Simulation summary

Tl2Ge2Se5 (C2/c, #15) by r2SCAN+rVV10 => mean effective mass m* of the heavier charge carrier 1.34 m_0
TlSeH (P2_1/m, #11) by DFT (r2SCAN) => mean effective mass m* of the heavier charge carrier 0.38 m_0